Calculations on a niobium substitutional on tungsten (site 2 of 2) in orthorhombic ordered W0.75Mo0.25O3 in No. 25 (1 in 6) with DFT-PBEsol yield a lattice constant a of 5.324 Å, a lattice constant b of 10.63 Å, a lattice constant c of 3.973 Å, a mean distance from the doped site to its 5 nearest neighbours of 1.921 Å and a change in volume per atom of 1.143 %.